DFT results

Calculations on the (110) facet of CrRh4 (I4/m) (film thickness 4.2 Å) with r2SCAN (remark: doubtful: it includes the strain energy of another functional's geometry) yield a γ_surf of 2.7 J m-2.
With PBEsol, we obtain for the (010) facet of YO2 (C2/m) (film thickness 3.7 Å) a γ_surf of 1.3 J m-2.
With r2SCAN, we obtain for the (100) facet of YSc2N3 (P4/nmm) (film thickness 8.2 Å) a γ_surf of 2.6 J m-2.
Calculations on the (110) surface of Ba2V2O7 (C2/m) (18.5 Å film) with PBEsol (remark: doubtful: the cells may differ in a second way, such as a distortion that only some of them made, so their differences needn't come from the stated change) yield a γ_surf of 0.4 J m-2.
With sX-LDA, we obtain for the (110) facet of BaSrPt (F-43m) (film thickness 15.8 Å) (remark: doubtful: it includes the strain energy of another functional's geometry) a γ_surf of 0.5 J m-2.
With SevenNet-0 (machine-learned potential), we obtain for the (100) surface of YTiGe (I4/mmm) (4.0 Å film) a γ_surf of 1.3 J m-2.
Calculations on the (0001) facet of W3Mo2 (R-3m) (film thickness 9.1 Å) with PBEsol yield a γ_surf of 3.8 J m-2.
Calculations on the (11-20) facet of RuAgCu2 (P3m1) (film thickness 4.0 Å) with BEEF-vdW (remark: doubtful: it includes the strain energy of another functional's geometry) yield a γ_surf of 1.4 J m-2.
With HSE06, we obtain for the (110) facet of AuAgSb (F-43m) (film thickness 13.6 Å) (remark: doubtful: it includes the strain energy of another functional's geometry) a γ_surf of 0.5 J m-2.
Calculations on the (100) facet of AuAl (P4/nmm) (film thickness 10.6 Å) with rMS-RPBEl (remark: doubtful: it includes the strain energy of another functional's geometry) yield a γ_surf of 1.1 J m-2.
With r2SCAN, we obtain for the (010) facet of Pb4SnSSe4 (C2/m) (film thickness 8.5 Å) a γ_surf of 0.3 J m-2.
With HSE06, we obtain for the (11-20) facet of CdZn4Se4Te (R3m) (film thickness 4.1 Å) a γ_surf of 0.2 J m-2.